First-principles data

H-terminated Ge(110) (one H per top-layer Ge atom), surface Ge atom (bonded to H and 3 Ge; level with the surface's top heavy atom; one of 12 alike) / r2SCAN on r2SCAN+rVV10 geometries / Bader charge of Ge (ground state) 0.30 e / Bader charge of Ge (with the core hole, counting its charge) 0.01 e
alpha-quartz GeO2 (#152), Ge vacancy (VGe), charge -4, atom: Ge with 5 O at 1.78 to 1.92 Å and 1 Ge at 2.69 Å, 1.9 Å from the defect / r²SCAN / Bader charge of Ge (ground state) 2.49 e / change in the Bader charge of Ge (from the perfect crystal) -0.03 e